1. Si-doped antipolar orthorhombic Pbca Hf0.25Zr0.75O2 with 6.25% of the cation sites occupied by Si, stress-free, one quasi-random Zr23Hf7Si2O64 cell: r²SCAN+rVV10 effective coordination number of Si 4.6, mean Si bond length 1.761 Å, effective coordination number of Zr 6.7, mean Zr bond length 2.143 Å, effective coordination number of Hf 6.8, mean Hf bond length 2.135 Å